LAK with a full core hole on r²SCAN geometries predicts that an O atom (of a hydroxyl; neighbours Ga at 1.84 Å (which has 4 O), In at 2.12 Å (5 O); H at 1.042 Å; 1.04 Å from the defect) at interstitial H (charge +1; as a hydroxyl; nearest metals Ga at 2.3 Å, In at 2.7 Å, In at 2.8 Å, Ga at 2.8 Å and In at 3.0 Å) in non-crystalline InGaZnO$_4$ (convolved with a 1 eV broadening function, energies calibrated on the observed peak of ZnO) (remark: not checked against measurements; a learned potential made the glass) has a maximum cross-section σ$_{max}$ of the 1st of 2 O K-edge absorption peaks of 0.88 Mb and an O K-edge absorption cross section at the 2nd of 2 peaks of 1.47 Mb.